Simulation summary

ZnTe [F-43m], Pd on Zn's site, with the pure elements as reservoirs by rev-vdW-DF2 with HSE06 band edges (remark: not checked against measurements) → formation energy with Fermi level in mid gap 1.39 eV, most stable charge with Fermi level in mid gap -1 e
the gas-phase dissociative ionization e⁻ + SiMe2(NMe2)2 → SiMe2(NMe2) + NMe2⁺ (rearranged) + 2 e⁻ by ωB97M-V//ωB97X-D3(BJ) (remark: not checked against measurements) → thermochemical threshold energy at 0 K 9.93 eV